## rhombohedral yttrium oxide fluoride [R-3m], C_F
HSE results
nearest-neighbor C-Y distance (charge state -2): 2.26 angstrom
off-centre displacement of the C atom at charge -2: 0.03 angstrom
nearest-neighbor C-Y distance (charge state -3): 2.20 angstrom
off-centre displacement of the C atom at charge -3: 0.03 angstrom